transition-state theory on PBE0-D3(BJ) run on the gas-phase reaction Ti(OtBu)4 + H2 → TiH(OtBu)3 + tBuOH (remark: not checked against measurements; the saddle lies below the separated products) finished: base-10 logarithm of the per-molecule reaction rate in s⁻¹ at 200 °C and p(co-reactant) = 100 Pa = -12.3, base-10 logarithm of the per-molecule reaction rate in s⁻¹ at 300 °C and p(co-reactant) = 100 Pa = -9.6, base-10 logarithm of the per-molecule reaction rate in s⁻¹ at 400 °C and p(co-reactant) = 100 Pa = -7.6
transition-state theory on PBE0-D3(BJ) run on gas-phase reaction SiH2I2 + HF → SiH2FI + HI (remark: not checked against measurements; the barrier from the reactants' complex may be much higher) finished: base-10 logarithm of the per-molecule reaction rate in s⁻¹ at 200 °C and p(co-reactant) = 100 Pa = -7.6, base-10 logarithm of the per-molecule reaction rate in s⁻¹ at 300 °C and p(co-reactant) = 100 Pa = -5.7, base-10 logarithm of the per-molecule reaction rate in s⁻¹ at 400 °C and p(co-reactant) = 100 Pa = -4.4